DFT results

When the reaction Al(acac)(CH3)2* → Al(acac)(CH3)* + CH3* on Al/Co-terminated CoAl(110) (acac: acetylacetonate) is calculated with harmonic transition-state theory on rev-vdW-DF2 (remark: this method missed its lab check on barriers; the program warned about an electronic state), the log10 of the forward rate constant in s⁻¹ at 200 °C is 10.7, the log10 of the forward rate constant in s⁻¹ at 300 °C is 11.3, the log10 of the forward rate constant in s⁻¹ at 400 °C is 11.6, the log10 of the reverse reaction rate per site in s⁻¹ at unit coverages and 300 °C is 6.9 and the log10 γ at 300 °C, γ = reaction probability per gas-surface collision is 0.0. We ran transition-state theory on optB88-vdW//r2SCAN+rVV10 on the reaction SiH3(NiPr2) → C6H16NSi* + H* (by C-H scission; SiH3(NiPr2) = (diisopropylamino)silane) at a full inhibitor layer of butanethiol (bound by BuSH → C4H9S* + ½ H2; 6.1 per nm²), less one molecule per cell, on pristine Cu(111) (1.48 nm² supercell, gas pressure 10 Pa) (remark: not checked against measurements; a by-product's leaving isn't counted; assumes that the H is carried off; other bonds change too; with estimated vibrations) and found that its log10(r_net / s⁻¹) per site at 150 °C, competing reactions neglected is -27.5, its log10(r_net / s⁻¹) per site at 250 °C, competing reactions neglected is -22.5 and its log10(r_net / s⁻¹) per site at 350 °C, competing reactions neglected is -19.1. We ran r2SCAN+rVV10 on the reaction O-H* + AlEt3 → O-AlEt2* + C2H6 (first ligand exchange) on OH-terminated α-Al2O3(0001) with a bridging-OH coverage of 15.3 per nm² (1.37 nm² simulation cell) and found that its ZPE contribution to the surface reaction barrier Ea, referenced to the adsorbed reactant is -0.10 eV, its difference in zero-point energy between the transition state and the separated reactants is -0.09 eV, its ZPE correction to the adsorption energy of the unreacted adsorbed state is 0.00 eV and its zero-point vibrational contribution to the energy of reaction, from isolated reactants to isolated products is 0.03 eV. We ran optB88-vdW//rev-vdW-DF2 on *MoNCl3 + *H → *MoNCl2 + *HCl over Mo/N-terminated β-phase Mo2N(001) (remark: the same calculation in rev-vdW-DF2 missed its lab check; the program warned about an electronic state; only an estimate, as no saddle converged) and found that its activation energy Ea (reference: reactants adsorbed separately) is 2.20 eV. When a Zn atom (neighbours O at 1.91, 1.95 and 2.06 Å; nearest metal Zn at 2.55 Å; 2.67 Å from the defect) with the most spin in its sphere at an O vacancy holding one H (charge 0; as H on metal; the missing O was bonded to 1 Ga and 2 Zn; nearest metals Ga at 1.6 Å, Zn at 2.1 Å, Zn at 2.9 Å, Zn at 3.1 Å and Zn at 3.5 Å) in amorphous Ga-Zn-O with Ga:Zn = 1:5 is calculated with HSE06 on r2SCAN geometries (remark: not checked against measurements; a learned potential made the glass; the isotropic part lacks core polarization; this form is never the stable one in HSE06), the isotropic ⁶⁷Zn hyperfine coupling constant is 354 MHz, the ⁶⁷Zn hyperfine principal value (smallest in magnitude) is 341 MHz, the principal value of A(⁶⁷Zn) with the second-largest magnitude is 342 MHz and the principal ⁶⁷Zn hyperfine coupling constant of largest magnitude is 380 MHz. We ran HSE06 on diffusion of the pair of substitutional As and a vacancy on Si sites along the Σ5 (210)[001] symmetric tilt grain boundary in diamond-cubic Si (q = 0) (remark: not checked against measurements) and found that its diffusion barrier along [001] is 2.04 eV, its diffusion barrier along [1-20] is 2.04 eV, its migration barrier along the easiest direction, referenced to bulk is 0.87 eV and its migration barrier in the easiest direction minus the bulk's, plus the segregation energy is -0.40 eV. When the (10-15)[1-210] STGB in hcp Os is calculated with PBEsol + Landauer transport (remark: the same calculation in r2SCAN missed its lab check), the ASR (area-specific resistance) is 0.919 fΩ m², the average probability of electron reflection is 57.7 % and the conductance per area from the Landauer formula is 0.6284 ×10¹⁵ S/m². When the reaction O-H* + hexyne → O-(hexyne·H)* (hexyne = 3-hexyne) on β-phase Si3N4(0001) covered by 6.0 OH and 6.0 NH per nm² (1.50 nm² periodic slab model) is calculated with HSE06-D3(BJ)//r2SCAN+rVV10 (remark: not checked against measurements; the slab has a lower form), the ΔE_rxn (separated reactants → adsorbed products, surface annealed) is -1.54 eV.